Simulation summary

formula	system	method	remark	site-projected s spin magnetisation (PAW sphere) [electrons]	l = 1 projected spin population in the atom's PAW augmentation sphere [electrons]	local d spin magnetization in the PAW sphere [electrons]
InGaZnO4 (amorphous, low density, 5.53 g/cm³)	In atom (neighbours O at 2.05, 2.06, 2.19, 2.26, 2.30 and 2.52 Å; nearest metal In at 3.10 Å; 4.59 Å from the defect) at an O vacancy (charge +1; the missing O was bonded to 2 In and 1 Ga; nearest metals In at 1.9 Å, In at 2.2 Å, Ga at 2.9 Å, Ga at 3.2 Å and Zn at 3.2 Å)	LAK on r2SCAN geometries	a learned potential made the glass; this form is never the stable one in HSE06	0.001	0.000	0.000